Calculated properties

triclinic Ca4Cu4TeSSe4 (P-1) / GGA-PBEsol / mean atomic volume 21.7 Å³/atom